DFT results

Xe [P63/mmc] by r2SCAN+D3(BJ) -> volume 61 Å³/atom